MnWO4 (space group P2/c), (001) surface, 5.0 Å film / HSE06 hybrid DFT / electron affinity (EA) 3.26 eV
YInSSe₂ (space group #160), 2D sheet, number of layers: 3 / GLLB-SC / effective mass of electrons 0.51 m_0